DFT results

- CsAgBr2, (100)-oriented slab, roughly 10 Å in thickness, outermost Ag sites occupied by Cu: PBEsol+D3(BJ) ionization potential 4.74 eV
- BaGeAs2O8 [C2/m], neutral O vacancy (site 3 of 3), 36-atom cell: hybrid DFT (HSE06) mean outward shift of the defect site's first shell of neighbours 0.002 Å, largest shift of a host atom 0.312 Å
- AuAsS4 [P-1], neutral Au vacancy (site 1 of 2), 36-atom cell: r2SCAN+D3(BJ) mean outward shift of the defect site's first shell of neighbours -0.562 Å, largest shift of a host atom 2.410 Å
- Ti2Si2MoC5 [P3m1, No. 156], Mg atom occupying a Ti lattice site (site 1 of 2), 1 out of 8: DFT (r2SCAN) density of states within about 0.4 eV of the Fermi level 0.250 states/eV per atom
- Sr5SnSe6 [C2/m], (010) surface, 19.6 Å film: DFT (r2SCAN) mean distance to the nearest neighbour 3.031 Å, distance between the film's outermost nuclei 17.72 Å, shortest distance between two atoms 2.865 Å
- BaSrAgCuO4 [Pmmm]: DFT (PBEsol) transverse speed of sound in a polycrystal 2.939 km/s, elastic Debye temperature 398.5 K
- arsenopyrite-type FeAsSe: TASK computed band gap 0.72 eV [measured: band gap = 0.6 eV (arsenopyrite type, ceramic, thermal gap, from resistivity at 600-900 K, resistivity vs temperature)]
- FeCoPt4Ni4(110) surface [P4mm, No. 99], t_film = 3.8 Å: HISS computed band gap 0.00 eV